HSE predicts that Ni<sub>3</sub>VTe<sub>8</sub> (C2/m) has a calculated band-gap energy of 0.00 eV.
revTPSS gives a thin (110)-oriented layer of ScYN<sub>2</sub> (parent-cubic {100} orientation, thickness of about 10 Å, with replacement of the outermost yttrium by aluminum) a calculated minimum direct energy gap of 0.436 eV.
GGA-PBE gives Zr substituting for Ti in Hf3TiN4 (Pm-3m) (1 in 4) a cell length a of 4.503 Å, a mean distance between the dopant and its 6 nearest neighbours of 2.306 Å and a volumetric strain based on volume per atom of 1.144 %.
GGA-PBE gives a (100)-oriented surface of theta-aluminium oxide (17.4 Å thick film) a CBM depth below vacuum of 2.63 eV. In the lab, Al2O3 (amorphous) shows an electron affinity of 3 eV.